Simulation summary

Mg3AuZn8 in Cm, neutral Zn-on-Mg antisite (next to 1 Au, 3 Mg and 12 Zn), 36-atom cell / HSE03 / density of states N(E) averaged over approximately E$_F$ ± 0.4 eV 0.210 states/eV per atom
monoclinic CdPb$_4$Se$_2$Te$_3$ in Cm, No. 8 / DFT-r2SCAN / average distance between Se and its 5 nearest neighbours 3.059 angstrom
MoP2 in Cmc21 / DFT-r2SCAN / average volume per atom 14.8 A^3/atom
(010)-oriented orthorhombic Ga surface in Cmcm, No. 63, slab thickness = 12.0 Å / r²SCAN+D3(BJ) / computed energy gap 0.00 eV [measured: bulk Ga (Cmce): band gap 0 eV (a metal, no gap)]